Calculated properties

crystal & symmetry & theory & volume [A^3/atom] \\
\hline
Ba$_{3}$Hg$_{10}$In & #71 & r2SCAN & 29 \\